Formula & System & Functional & Remark & Result \\
\hline
Au_Ti substitutional defect in amorphous TiB$_{2}$ & averaged over sites & r2SCAN & not checked against measurements; a learned potential made the glass; some hops don't start from their lowest state; some hops differ from the host atom's; sites were chosen for an easy hop of the host's atom & binding energy to a neighboring Ti vacancy (positive = attractive) 0.19 eV \\
gas-phase dissociation TeCl(OtBu) → TeCl + OtBu & - & CCSD(T)//ωB97X-D3(BJ) & not checked against measurements & bond dissociation energy at 0 K 2.42 eV \\
clean TiN(100) & surface Ti atom (bonded to H and 5 N; level with the adsorbate-free surface's top heavy atom) beside the adsorbed product of the step NH3 → NH2* + H* (NH3 dissociates at a bond to H), adsorbate coverage of 0.86 per nm² & RPBE ΔSCF on r2SCAN+rVV10 geometries & its lab check passed, but had no case like this; the program warned about the relaxation's electronic state; its calibration, in a metal, may not carry over; the product may have lower forms & Ti 2p3/2 core-level binding energy relative to E$_{F}$ (calibrated against one experimental peak) 454.91 eV \\
amorphous mixed oxide of indium, gallium and zinc in the atomic proportions 1:3:6 & Zn atom (bonded to 4 O; 3.46 Å from the defect) at interstitial H (charge -1; as a hydroxyl; nearest metals Ga at 2.3 Å, Zn at 2.3 Å, Zn at 2.6 Å, Zn at 2.7 Å and Zn at 2.8 Å) & r2SCAN & such values missed their lab check; a learned potential made the glass; metals trap two of the electrons, and in HSE06 such forms are almost never as stable as charge +1; the sign means little, as η is near 1 & ⁶⁷Zn quadrupole coupling constant (C_Q) 17.9 MHz; electric-field-gradient (EFG) asymmetry η 0.94 \\
Sb at the coincidence-site interface joining Mo(110) to TiN(001) & Mo-site substitutional solute 1.0 Å off the interface plane, 1 solute per 0.84 nm², 12:10 surface-cell ratio, 26.2° in-plane rotation, TiN under -1.9% and -4.1% strain & r2SCAN & not checked against measurements; an idealized interface, with no sites tried inside the TiN & solute segregation energy, referenced to a substitutional site in bulk Mo (negative values favour segregation) -0.30 eV \\
baddeleyite (zirconium(IV) oxide) & fluorine-hafnium pair (FO–HfZr), charge 0, spin 1/2, on the O site with 3 Zr at a mean 2.09 Å, about C1 symmetry, nucleus: Zr with 7 O at 2.07 to 2.26 Å, 3.39 Å from the atom with the most spin & r2SCAN on HSE06 geometries & not checked against measurements & quadrupolar coupling constant of ⁹¹Zr -27.2 MHz \\
InGaZnO$_{4}$ (amorphous, low density, 5.24 g/cm³) & H atom (neighbours Zn at 1.54 Å (which has 3 O); nearest O at 2.44 and 2.61 Å) at an O vacancy with one H 2.5 Å away (charge -1; as H on metal; the missing O was bonded to 2 In and 2 Zn; the metals nearest to the vacant site are In at 1.7 Å, Zn at 1.8 Å, In at 2.1 Å, Zn at 2.3 Å and Ga at 3.4 Å) & LAK on r2SCAN geometries & such values missed their lab check, which had only other elements; a learned potential made the glass; it may ionize in a larger cell; metals trap two of the electrons, and in HSE06 such forms are almost never as stable as charge +1 & ²H quadrupole coupling C_Q (eQV_zz/h) 0.075 MHz; electric-field-gradient (EFG) asymmetry η 0.04 \\
non-crystalline MgSiO$_{3}$ & reaction Mg-O + NH3 → Mg-NH2 + H-O of one molecule with one Mg-O bond, min. found across such bonds & rev-vdW-DF2 on r2SCAN+rVV10 geometries & the same calculation in r2SCAN+rVV10 missed its lab check on reaction energies; a learned potential made the glass; the search is unsure in glasses with a metal; the attacked bond doesn't fully break & reaction energy relative to the gas-phase molecule and the pristine glass (negative = exothermic) -0.48 eV \\
α-cristobalite SiO$_{2}$ cut along the (101) plane and hydroxylated to 4.9 Q³ Si–OH groups per nm² & etch step (*O)SiF2(CH3) + HF(g) + NH3(g) → *OH + NH3(g) + SiF3(CH3)(g) (HF breaking the last Si-O back bond, with NH3 as the proton's relay), in-plane cell area of 1.63 nm² & RPBE//r2SCAN+rVV10 & not checked against measurements & E$_{rxn}$ (non-interacting products minus non-interacting reactants) -0.33 eV; ΔE on going from isolated reactants to isolated products at the preferred site among those tested -0.34 eV; relative energy of the adsorbed product state (separated reactants = 0) -0.61 eV; total desorption energy of the two gaseous products 0.28 eV \\
the reaction H2O* → OH* + H* on Mo(110) precovered with 2.3 (EtCp) per nm² & 1.75 nm² cell & RPBE//rev-vdW-DF2 & not checked against measurements & energy of reaction with all species adsorbed separately -1.28 eV \\
HfO$_{2}$ in the tetragonal P42/nmc phase with Se at an anion-site fraction of 1.56% & unstrained Hf$_{32}$O$_{63}$Se supercell & r2SCAN+rVV10 & the tetragonal cell is distorted, and is tetragonal only on average; the cell is held, and may deform if free & effective infrared-active mode frequency 216 cm^-1 \\
silicon (111) surface terminated with one CH$_{3}$ group per outermost atom & band of the rock of CH3 bonded to Si (18 modes per cell), simulation cell of 1.2 nm² & r2SCAN+rVV10 & not checked against measurements & IR intensity per cell with the field normal to the surface 0.0 km/mol \\